Calculated properties

r2SCAN+rVV10 with HSE06 band edges predicts that Au_Hf in 1T-hafnium disulfide in #164 (growth conditions chosen to minimise the dopant's formation energy, chemical potentials of -0.03 eV (Au) and -5.1 eV (Hf) referenced to the elements) (remark: a lower state may be missing; not checked against measurements) has a ΔE_f(q = -3) with the Fermi energy at the VBM of 5.57 eV.
r2SCAN+rVV10 predicts that an Os monomer on bare GaN(10-10) (remark: this method missed its lab check on barriers; the adatom is only metastable, as it can enter the surface; the adatom is metastable, as it's lower once it enters or rearranges the surface; it may sink or react before it hops; assumes that the spin changes freely along the path; functionals disagree on its spin) has a surface migration energy by the hopping mechanism, easiest direction of 0.571 eV and a ΔE_hop, second easiest direction of 1.254 eV.
HISS gives Va_Si in zirconium silicate (ZrSiO4) in #141 (net spin moment: 1 μB for charge -1, 0 μB for charge -2, metastable defect configuration for charge -2) (remark: one charge is never the lowest (negative U); such values missed their lab check) an E_em^vert (e⁻ capture, initial q = -1) of 1.10 eV, a vertical photoionization energy for electron emission from charge state -2 of 5.34 eV, an E_em for hole capture at q = -2 (vertical, if radiative) of 2.08 eV and a vertical excitation energy from the VBM to the defect level, initial charge state -1 of 6.32 eV.
rev-vdW-DF2 gives SiH3SiH2SiH2 adsorbed on Co/Si-terminated CoSi(100) precovered with 2.6 acac per nm² (1.56 nm² cell, acac: acetylacetonate) (remark: this method missed its lab check on clean surfaces) a ΔE_form (ref. SiH4(g) and H2(g)) of -1.15 eV.
harmonic transition-state theory on rev-vdW-DF2 predicts that the reaction CH3CO* → CH3* + CO* on Ir(100) (remark: this method missed its lab check on barriers) has a log10(k_f/s⁻¹) at 200 °C of 0.0, a log10(k_f/s⁻¹) at 300 °C of 2.3, a log10(k_f/s⁻¹) at 400 °C of 4.0 and a log10 of the reverse rate constant in s⁻¹ at 300 °C, per site at unit coverages of -3.4.
r2SCAN-D4//ωB97X-D3(BJ) gives the product complex for the gas-phase ligand-exchange reaction W(CH3)6 + AlH3 → WH(CH3)5 + AlH2(CH3) (spin-zero state) (remark: not checked against measurements) an enthalpy minus the summed enthalpies of the isolated reactants, all at 298 K of -178.5 kJ mol⁻¹.
r²SCAN predicts that Ge-doped InGaZnO4 (R3m, 25% of Zn sites substituted, 3.1×10²¹ cm⁻³) (crystal with Ga and Zn in separate layers, periodic array of neutral dopants, at the undoped r2SCAN lattice, a competing form, site symmetry 3m) (remark: not checked against measurements) has an energy relative to the preferred form with site symmetry m of 0.54 eV, an average distance from Ge to its nearest neighbors of 1.855 Å, a minimum nearest-neighbor bond length d_min of Ge of 1.847 Å, a longest bond distance from Ge to its first coordination shell of 1.857 Å and a displacement Δr of Ge relative to the host lattice site of 0.01 Å.
r2SCAN ΔSCF predicts that a Zn atom (neighbours O at 1.90, 1.97 and 1.98 Å; H at 1.72 Å; nearest metal Ga at 3.01 Å; 1.72 Å from the defect) at an O vacancy holding two H (charge 0; as two H on metals; the missing O was bonded to 1 In, 1 Ga and 1 Zn; nearest metals Ga at 1.7 Å, Zn at 2.0 Å, In at 2.6 Å, Zn at 3.0 Å and In at 3.6 Å) in amorphous InGaZnO4 of low density (5.24 g/cm³) (remark: not checked against measurements; a learned potential made the glass; includes a lasting rearrangement of the glass) has a Zn 2p core-level binding energy shift relative to the Zn average in the defect-free film of -0.08 eV.
GGA-PBEsol predicts that the Lu-Au-In compound Lu2Au2In in #127 (remark: not checked against measurements; the lattice has imaginary phonons at 295 K in one or more functionals) has a ballistic conductance per unit area across the (001) plane of 0.647 ×10¹⁵ S/m², a ballistic conductance per unit area across the (100) plane of 0.320 ×10¹⁵ S/m², a ballistic conductance per unit area across the (110) plane of 0.308 ×10¹⁵ S/m², a ballistic conductance per unit area across the (101) plane of 0.622 ×10¹⁵ S/m², a ballistic conductance per unit area across the (111) plane of 0.600 ×10¹⁵ S/m² and an orientation-averaged ballistic conductance per unit area of 0.472 ×10¹⁵ S/m².
PBEsol ΔSCF on HSE06 geometries predicts that an In atom (bonded to 5 O at 2.08 to 2.24 Å; 2.5 Å from the defect's centre; 7.0 Å into the amorphous In3GaZn2O8 from the other interface) at an O vacancy with added 2 H (charge +4; 6.8 Å into the amorphous In3GaZn2O8 from the interface) in a stack of amorphous In3GaZn2O8 capped with amorphous Al2O3 (remark: atoms' shifts narrowly missed their lab check; one small model of the interface; includes a wider rearrangement of the stack; an unsure alignment; the passivant doesn't stay bonded at the defect; the defect has rebonded away from its first site) has an In 3d core-level shift with respect to the mean binding energy in the interior of a-In3GaZn2O8 without the defect of 0.85 eV, an initial-state term of the In 3d XPS chemical shift, measured from the mean peak position within the amorphous In3GaZn2O8 layer of the model without the defect of 0.87 eV and a core-hole relaxation contribution to the In 3d chemical shift vs. the defect-free a-In3GaZn2O8 interior average of -0.02 eV.
HSE06 (relaxed in HSE06) predicts that fluorine interstitial (F_i) in a-In-Ga-Zn-O with In:Ga:Zn = 3:1:1 (site where it relaxes to a fluoride ion in the -1 charge state, d(F–In) = 2.24, 2.35, 2.47 Å, E_F = E_C, μ_F = ½E(F2)) (remark: a learned potential made the glass; not checked against measurements; one site in one model) has an energy of formation for charge state -1 of -3.05 eV.
PBEsol ΔSCF on r2SCAN+rVV10 geometries gives a surface Zr atom (bonded to 6 O, and to Cl of the adsorbate; 1.1 Å below the adsorbate-free surface's top heavy atom; one of 2 alike) beside intact adsorbed SiHCl3 on bare monoclinic ZrO2(-111) (coverage 0.75 per nm²) (remark: its lab check passed, but had no case like this; its calibration, in a metal, may not carry over; at best metastable, as a reacted form is lower; less sure for a transition metal in a compound) a Zr 3d5/2 BE (vs. E_vac of the adsorbate-free surface, one-point calibration to experiment) of 186.50 eV.